Crystal & System & Functional & Remark & Transition level above valence band of 4H-SiC (+2/+1) [eV] & Transition level above valence band of 4H-SiC (+1/0) [eV] & Transition level above valence band of 4H-SiC (0/-2) [eV] \\
\hline
C vacancy near the interface of SiO2 on 4H-SiC(11-20) & 6.8 Å into the 4H-SiC from interface 2, at a site bonded to 4 Si & TASK & one site in one model; the same calculation in HSE06 missed its lab check & 1.32 & 1.36 & 2.50 \\